DFT results

[r²SCAN] (100) PbFCl-type NdSF surface, top layer NdSF, then NdSF: E_surf = 0.96 J/m²